First-principles data

Q: What does r2SCAN meta-GGA give for zirconium copper phosphide (ZrCuP2) in P4/nmm?
A: The computed band gap is 0.00 eV.

Task: estimate the r2SCAN meta-GGA result for intermetallic CoOs7 in P-6m2.
Answer: volume 13.6 Å³/atom

Task: estimate the HSE06 hybrid DFT result for calcium yttrium oxide (CaY2O4) in Pnma.
Answer: volume 13.8 Å³/atom

Task: estimate the a learned potential, on slabs that it relaxed and DFT didn't result for gold titanium nitride (AuTi5N4) in R-3m.
Answer: mean surface energy of the equilibrium shape, from slabs that a learned potential relaxed and DFT didn't 1.89 J/m², share of the equilibrium shape on its main form of face, from slabs that a learned potential relaxed and DFT didn't 82.4 %, flatness of the equilibrium shape, from slabs that a learned potential relaxed and DFT didn't 1.03, elongation of the equilibrium shape, from slabs that a learned potential relaxed and DFT didn't 1 and sphericity of the equilibrium shape, from slabs that a learned potential relaxed and DFT didn't 0.84

Q: What does RPBE give for the (0001) surface of In3Se2 in R-3m (remark: relaxed again to a volume 12% larger than its try's)?
A: The adsorption energy of H by RPBE is 0.41 eV, the adsorption energy of OH by RPBE is 0.38 eV and the adsorption energy of H less that of OH by RPBE is 0.03 eV.

Task: estimate the r2SCAN+rVV10 result for Zn2SnGeP4 in I-4.
Answer: formation energy -0.26 eV/atom

Task: estimate the r2SCAN+rVV10 result for barium zinc vanadium fluoride (BaZnVF7) in P21/c.
Answer: shear modulus 32 GPa and Young's modulus 83 GPa

Task: estimate the HSE06 hybrid DFT result for copper niobium oxide (Cu3Nb2O8) in P-1.
Answer: net magnetic moment 0.00 μB/atom